DFT results

With DFT-HSE06, we obtain for ilmenite MnIrO3 (remark: not the ground state) a calculated band gap of 0.0 eV.